Simulation summary

Tricarbonyl(trimethylenemethane)ruthenium adsorbed on a full inhibitor layer of benzotriazole (bound by benzotriazole + NH2* → C6H4N3* + NH3; 3.4 per nm²), less one molecule per cell, on amorphous Si$_{3}$N$_{4}$ with surface densities of 4.3 NH$_{2}$ and 4.3 NH per nm² (1.16 nm² supercell) was studied in rev-vdW-DF2//r2SCAN+rVV10 (remark: not checked against measurements; one patch of a glass that a learned potential made; the slab has a lower form), where its molecular adsorption energy (negative if bound) equals -0.61 eV. Within HSE06-D3(BJ)//r2SCAN+rVV10, tris(tert-butoxy)(hydroxy)silane adsorbed on methylated amorphous SiO2 (a model of SiOCH), with 2.8 Si-CH3 and 1.4 OH per nm² (1.45 nm² cell) (remark: not checked against measurements; one patch of a glass that a learned potential made; the slab may have a lower form) is found to have a molecular adsorption energy (negative if bound) of -1.19 eV. Within r2SCAN+rVV10, tricarbonyl(cycloheptatriene)molybdenum adsorbed on a full inhibitor layer of aniline (bound by aniline + OH* → C6H6N* + H2O; 4.5 per nm²), less one molecule per cell, on amorphous Al$_{2}$O$_{3}$ with 7.2 OH/nm² (1.11 nm² supercell) (remark: not checked against measurements; one patch of a glass that a learned potential made; the slab has a lower form) is found to have a molecular adsorption energy (negative if bound) of -0.72 eV. MoO2Cl2 adsorbed on a full inhibitor layer of acetic acid (bound by AcOH → C2H3O2* + ½ H2; 7.6 per nm²), less one molecule per cell, on bare Ru(0001) (1.57 nm² cell) was studied in rev-vdW-DF2//r2SCAN+rVV10 (remark: not checked against measurements; the adsorbed precursor is ionized, so this holds only at about one per cell), where its molecular adsorption energy (negative if bound) equals -0.62 eV. Within rev-vdW-DF2//r2SCAN+rVV10, tricarbonyl(cycloheptatriene)molybdenum adsorbed on a full inhibitor layer of (dimethylamino)trimethylsilane (bound by SiMe3(NMe2) → SiC5H14N* + ½ H2; 2.0 per nm²), less one molecule per cell, on bare Mo(110) surface (1.54 nm² supercell) (remark: not checked against measurements; the adsorbed molecule has taken so much charge that it has all but reacted) is found to have a molecular adsorption energy (negative if bound) of -5.18 eV. Tetrakis(tert-butoxo)hafnium adsorbed on a full inhibitor layer of butanal (bound by butanal → C4H7O* + ½ H2; 4.0 per nm²), less one molecule per cell, on bare W(110) surface (1.48 nm² supercell) was studied in optB88-vdW//r2SCAN+rVV10 (remark: not checked against measurements), where its molecular adsorption energy (negative if bound) equals -1.45 eV. Within ωB97M-V//r2SCAN+rVV10, (cyclopentadienyl)tris(dimethylamido)hafnium adsorbed on a full inhibitor layer of butylphosphonic acid (bound by BuPO3H2 + OH* → PC4H10O3* + H2O; 3.3 per nm²), less one molecule per cell, on amorphous HfO2 with 6.7 OH per nm² (1.19 nm² cell) (remark: not checked against measurements; one patch of a glass that a learned potential made) is found to have a molecular adsorption energy (negative if bound) of -1.33 eV. Within rev-vdW-DF2//r2SCAN+rVV10, RuO4 adsorbed on a full inhibitor layer of methanethiol (bound by MeSH → CH3S* + ½ H2; 6.1 per nm²) on bare Cu(111) surface (1.48 nm² supercell) (remark: not checked against measurements; the adsorbed precursor is ionized, so this holds only at about one per cell) is found to have a molecular adsorption energy (negative if bound) of -0.81 eV. Tetrakis(dimethylamido)hafnium adsorbed on NH-terminated TiN(111) (a full NH monolayer on the sites of the next N layer) (0.93 nm² supercell) was studied in r2SCAN+rVV10 (remark: not checked against measurements), where its molecular adsorption energy (negative if bound) equals -0.94 eV.